{"compound": "orthorhombic Nb₅WPtAl", "space_group": "Pmm2", "method": "hybrid DFT (HSE06)", "remark": "doubtful: it includes the strain energy of another functional's geometry", "mixing enthalpy with respect to Pm3̄ W₆PtAl and Pm3̄ Nb₆PtAl [meV/atom]": 21.90}